{"formula": "hafnium antimonide Hf5Sb", "sg": "C2/m, monoclinic", "xc": "r²SCAN", "heat of formation [eV atom⁻¹]": -0.2}
{"formula": "Ce2O(CN2)2", "sg": "C2/c, monoclinic", "xc": "r²SCAN", "heat of formation [eV atom⁻¹]": -1.4}
{"formula": "Sr3Si4", "sg": "P42/mnm", "xc": "r²SCAN", "heat of formation [eV atom⁻¹]": -0.5}
{"formula": "sodium indium neptunium chloride NaIn2NpCl6", "sg": "C2/m, monoclinic", "xc": "r²SCAN+rVV10", "heat of formation [eV atom⁻¹]": -1.8}
{"formula": "intermetallic ZrZnGaAl", "sg": "Pmmm, orthorhombic", "xc": "r²SCAN", "heat of formation [eV atom⁻¹]": -0.5}
{"formula": "RbK3I4", "sg": "P2/c", "xc": "r²SCAN+rVV10", "heat of formation [eV atom⁻¹]": -1.7}
{"formula": "intermetallic BaSr4Ir", "sg": "C2/m, monoclinic", "xc": "r²SCAN", "heat of formation [eV atom⁻¹]": -0.1}
{"formula": "Sc2WFe3", "sg": "P63/mmc", "xc": "r²SCAN", "heat of formation [eV atom⁻¹]": 0.0}
{"formula": "Zr2PdC", "sg": "Cmcm", "xc": "r²SCAN", "heat of formation [eV atom⁻¹]": -0.8}
{"formula": "V6FeSn", "sg": "Pm-3", "xc": "r²SCAN", "heat of formation [eV atom⁻¹]": 0.0}
{"formula": "intermetallic SrMgAl3", "sg": "I-4m2, tetragonal", "xc": "r²SCAN", "heat of formation [eV atom⁻¹]": -0.2}
{"formula": "potassium silver vanadium chloride KAg2VCl6", "sg": "R3, rhombohedral", "xc": "r²SCAN+U+rVV10", "heat of formation [eV atom⁻¹]": -1.3}
{"formula": "La6YAl2", "sg": "C2/m", "xc": "r²SCAN", "heat of formation [eV atom⁻¹]": -0.2}
{"formula": "Fe3AuN", "sg": "Pm-3m", "xc": "r²SCAN", "heat of formation [eV atom⁻¹]": -0.1}
{"formula": "Y2ZnS", "sg": "Cmcm", "xc": "r²SCAN", "heat of formation [eV atom⁻¹]": -1.3}
{"formula": "Ba4PdAu3", "sg": "Pmm2", "xc": "r²SCAN", "heat of formation [eV atom⁻¹]": -0.7}
{"formula": "cobalt indium tin oxide CoIn2SnO6", "sg": "R3, rhombohedral", "xc": "r²SCAN+U", "heat of formation [eV atom⁻¹]": -1.8}
{"formula": "rubidium chromium iodide Rb2CrI6", "sg": "Fm-3m, cubic", "xc": "r²SCAN+U+rVV10", "heat of formation [eV atom⁻¹]": -1.0}
{"formula": "intermetallic La2ScAl3", "sg": "R-3m, rhombohedral", "xc": "r²SCAN", "heat of formation [eV atom⁻¹]": -0.5}
{"formula": "intermetallic Y2Pt4Zn3Ga", "sg": "P-4m2, tetragonal", "xc": "r²SCAN", "heat of formation [eV atom⁻¹]": -0.9}
{"formula": "calcium palladium antimonide CaPdSb", "sg": "Pnma, orthorhombic", "xc": "r²SCAN", "heat of formation [eV atom⁻¹]": -1.0}
{"formula": "Fr4TlSbCl12", "sg": "P4/mmm, tetragonal", "xc": "r²SCAN+rVV10", "heat of formation [eV atom⁻¹]": -1.6}
{"formula": "intermetallic Cu2PdGa", "sg": "P4/mmm, tetragonal", "xc": "r²SCAN", "heat of formation [eV atom⁻¹]": -0.3}
{"formula": "Pr5Ge3C", "sg": "P63/mcm, hexagonal", "xc": "r²SCAN", "heat of formation [eV atom⁻¹]": -0.7}
{"formula": "cesium cobalt chloride Cs3CoCl5", "sg": "I4/mcm, tetragonal", "xc": "r²SCAN+U+rVV10", "heat of formation [eV atom⁻¹]": -1.9}
{"formula": "CuGa2Se4", "sg": "I-42m", "xc": "r²SCAN", "heat of formation [eV atom⁻¹]": -0.5}
{"formula": "yttrium iridium phosphide YIr3P", "sg": "I4mm, tetragonal", "xc": "r²SCAN", "heat of formation [eV atom⁻¹]": -0.9}
{"formula": "intermetallic Li4CuZnGa2", "sg": "P-4m2, tetragonal", "xc": "r²SCAN", "heat of formation [eV atom⁻¹]": -0.3}
{"formula": "cobalt gold tin selenide CoAuSnSe3", "sg": "Cmcm, orthorhombic", "xc": "r²SCAN", "heat of formation [eV atom⁻¹]": -0.2}
{"formula": "TiFe3C", "sg": "Pm-3m", "xc": "r²SCAN", "heat of formation [eV atom⁻¹]": 0.0}
{"formula": "TaNbNi6", "sg": "Pmm2", "xc": "r²SCAN", "heat of formation [eV atom⁻¹]": -0.3}
{"formula": "manganese iron zinc carbide Mn2FeZnC", "sg": "P4/mmm, tetragonal", "xc": "r²SCAN", "heat of formation [eV atom⁻¹]": 0.0}